DFT results

Ga₁₂Mn (Im3̄) was studied in PBEsol, where its formation enthalpy equals -0.04 eV/atom.

the cadmium sulphide(010) surface (Pmmn) (film thickness 19.1 Å) was studied in SevenNet-0 (machine-learned potential), where its surface energy per unit area equals 0.22 J/m2.

nickel molybdate (Cmcm) was studied in optB88-vdW (remark: doubtful), where its mh* (harmonic average over directions) equals 3.285 m0.

ordered Sn₀.₄Ge₀.₆S₀.₄Se₀.₆ (Cm) was studied in PBEsol+SOC (remark: doubtful: the gap is so narrow that the bands may be crossed or inverted), where its calculated bandgap equals 0.03 eV.

Within HSE06, the (010) surface of CaHOF (Pmn21) (11.1 Å film) is found to have a calculated bandgap of 6.62 eV.

CaO₄SnSr (Cmcm) was studied in rigid-ion Morse (force field), where its highest Γ-point phonon frequency of the simulation cell equals 905.5 cm-1.

Within LDA, Ag₃Zn₄ (I4/mmm) is found to have an average DOS within approximately ±0.4 eV of the Fermi level of 0.232 states/eV per atom.

Within r²SCAN+SOC, the Au₅Cu₂(001) surface (C2/c) (film thickness 7.3 Å) (remark: doubtful: the cells may differ in a second way, such as a distortion that only some of them made, so their differences needn't come from the stated change) is found to have an average DOS within approximately ±0.2 eV of the Fermi level of 0.313 states/eV per atom.